Computed values

Q: What does HISS give for Au₂CuIn in P4/mmm (remark: doubtful: it includes the strain energy of another functional's geometry)?
A: The relative energy vs. the Pmmn polymorph is 39.71 meV per atom.